Computed values

## Be-doped anatase TiO2 (1 Be substituting for Ti and 1 interstitial Be per 16 formula units), most stable ordering identified (P1), optimized at zero stress, undistorted anatase axes labeled so that a ≤ b, single-domain state at 0 K and fixed strain
DFT (PBEsol) results
remark: the same calculation in r2SCAN+rVV10 missed its lab check; the cell is polar, so this may be a frozen ferroelectric's response
mean static relative permittivity: 41.7
static ε_r (E ∥ a): 42.0
zero-frequency dielectric constant for E ∥ b: 58.4
total (ionic + electronic) dielectric constant in the c direction: 24.9

## rutile cell of 16 TiO2 formula units with 1 Ti replaced with Ca and 2 H inserted interstitially, minimum-energy configuration among those tried, relaxed to σ = 0, SG P1, ideal rutile axes a ≤ b, one domain, 0 K, constant strain
DFT-LDA results
remark: the same calculation in r2SCAN+rVV10 missed its lab check; the rutile cell can't hold a distortion that may lower it; undoped rutile TiO2 comes out much too soft
mean static relative permittivity: 110
static ε_r (E ∥ a): 93.0
zero-frequency dielectric constant for E ∥ b: 96.0
total (ionic + electronic) dielectric constant in the c direction: 142

## Sn-doped BaTiO3 perovskite (2 Sn replacing Ti per 8 f.u.), one quasi-random cell, stress-free, space group Cm, pseudocubic axes a ≤ b ≤ c, single domain at 0 K and fixed strain
r2SCAN+rVV10 with PBEsol's Born charges and ε∞ results
remark: this method missed its lab check; the cell is polar, so this may be a frozen ferroelectric's response
mean static relative permittivity: 34.3
static ε_r (E ∥ a): 38.6
zero-frequency dielectric constant for E ∥ b: 38.6
total (ionic + electronic) dielectric constant in the c direction: 25.7

## t-phase (P42/nmc) ZrO2 with Y dopants on 6.25% of cation sites and both compensating (1.56%) and uncompensated (3.12%) vacancies on the O sublattice, zero pressure, one Zr30Y2O61 SQS
DFT-LDA results
remark: the same calculation in r2SCAN+rVV10 missed its lab check
mean static k value at fixed strain: 36.5
smallest principal static relative permittivity, strain-clamped: 24.4
intermediate principal value of the clamped static dielectric tensor: 38.1
maximum principal static dielectric constant, strain-clamped: 47.1

## tetragonal P42/nmc HfO2 with La and W substituting 12.5% and 6.25% of the cations, respectively, zero pressure, one Hf26La4W2O64 SQS
r2SCAN meta-GGA results
remark: the same calculation in r2SCAN+rVV10 missed its lab check; the tetragonal cell is distorted, and is tetragonal only on average
mean static k value at fixed strain: 35.6
smallest principal static relative permittivity, strain-clamped: 22.7
intermediate principal value of the clamped static dielectric tensor: 39.5
maximum principal static dielectric constant, strain-clamped: 44.6

## Ca-doped SrTiO3 perovskite (6 Ca replacing Sr per 8 f.u.), monodomain at 0 K and constant strain, one unstressed quasi-random configuration, SG P42mc, pseudocubic lattice parameters a ≤ b ≤ c
r2SCAN+rVV10 with PBEsol's Born charges and ε∞ results
remark: this method missed its lab check; the perovskite cell's tilts and polarity may come from its cation order; the cell is polar, so this may be a frozen ferroelectric's response; omits the quantum motion that keeps real SrTiO3 non-polar
mean static relative permittivity: 125
static ε_r (E ∥ a): 164
zero-frequency dielectric constant for E ∥ b: 164
total (ionic + electronic) dielectric constant in the c direction: 47.0

## polar orthorhombic (Pca21) ZrO2 with Ba on 3.12% of the cation sites and compensating vacancies on 1.56% of the O sites, (001) growth plane, +1% biaxial strain, disorder represented by a single quasi-random Zr31BaO63 supercell
r2SCAN+rVV10 results
remark: not checked against measurements
mean static k value at fixed strain: 26.5
out-of-plane static dielectric constant at fixed strain: 28.6
tr(ε_∞)/3: 5.02
ε_a at fixed strain (static, long axis): 22.7
ε_22(0), electronic plus ionic, at fixed strain: 28.3
static dielectric tensor component ε_33 at fixed strain, with 3 along the polar axis c: 28.6

## P21/c ZrO2 with 6.25% of the cations replaced by Y and 6.25% by Ta, Zr28Y2Ta2O64 SQS supercell, one configuration, matched to the polar phase's (001) plane at -2% biaxial strain, own lowest-energy orientation
DFT-LDA results
remark: not checked against measurements
mean static k value at fixed strain: 18.8
out-of-plane static permittivity at fixed strain, long axis along the film normal and twofold axis in plane: 15.8
tr(ε_∞)/3: 5.33
smallest principal static relative permittivity, strain-clamped: 15.6
intermediate principal value of the clamped static dielectric tensor: 19.7
maximum principal static dielectric constant, strain-clamped: 21.0

## monoclinic (P21/c) Hf0.5Zr0.5O2 with Sr on 6.25% of the cation sites and compensating vacancies on 3.12% of the O sites, clamped to the polar phase's (001) plane at -2% biaxial strain, in its own lowest orientation, one quasi-random Hf15Zr15Sr2O62 cell
r2SCAN+rVV10 results
remark: not checked against measurements
mean static k value at fixed strain: 18.0
out-of-plane static permittivity at fixed strain, long axis along the film normal and twofold axis in plane: 15.8
tr(ε_∞)/3: 4.67
smallest principal static relative permittivity, strain-clamped: 15.4
intermediate principal value of the clamped static dielectric tensor: 18.8
maximum principal static dielectric constant, strain-clamped: 19.9

## P21/c Hf0.5Zr0.5O2 with 12.5% of the cations replaced by Y and 12.5% by Nb, zero pressure, one Hf12Zr12Y4Nb4O64 SQS
DFT (PBEsol) results
mean static k value at fixed strain: 21.1
smallest principal static relative permittivity, strain-clamped: 17.0
intermediate principal value of the clamped static dielectric tensor: 21.9
maximum principal static dielectric constant, strain-clamped: 24.3

## vacancy-compensated Sm-doped Hf0.5Zr0.5O2 (monoclinic, P21/c) with 12.5% Sm on cation sites and 3.12% vacancies on O sites, zero pressure, one Hf14Zr14Sm4O62 SQS
r2SCAN meta-GGA results
mean static k value at fixed strain: 19.1
smallest principal static relative permittivity, strain-clamped: 16.4
intermediate principal value of the clamped static dielectric tensor: 19.7
maximum principal static dielectric constant, strain-clamped: 21.3

## N-doped tetragonal (P42/nmc) HfO2 with N on 9.38% of anion sites and charge-compensating O vacancies on 4.69% of O sites, Hf32O55N6 cell at its equilibrium lattice parameters
r2SCAN+rVV10 results
remark: this method missed its lab check; the cell is held, and may deform if free; functionals disagree widely
mean static k value at fixed strain: 46.2
smallest principal static relative permittivity, strain-clamped: 25.9
intermediate principal value of the clamped static dielectric tensor: 44.9
maximum principal static dielectric constant, strain-clamped: 67.7